Simulation summary

Formula	Space group	System	Method	Remark	Isotropic ²⁹Si hyperfine coupling a [MHz]	Axial ²⁹Si hyperfine coupling b (A∥ = a + 2b) [MHz]
diamond cubic Si	Fd-3m	S on Si's site next to interstitial N, charge 0, spin 1/2, about Cs symmetry, nucleus: Si with 4 Si at 2.35 to 2.36 Å, 3.87 Å from the atom with the most spin	HSE06	the cell is far too small for this state; the isotropic part lacks core polarization	-22.3	-0.71